Task: estimate the PBEsol result for a neutral vanadium vacancy defect in a sheet of CdVI₄ (36-atom simulation cell, with respect to the elemental phases).
Answer: ΔEf 0.44 eV

Task: estimate the TM result for a neutral Sb-on-In antisite defect (site 2 of 3) in AlIn₃As₂Sb₂ (P1) (32-atom simulation cell, with respect to the elemental phases) (remark: doubtful: it includes the strain energy of another functional's geometry).
Answer: ΔEf 1.44 eV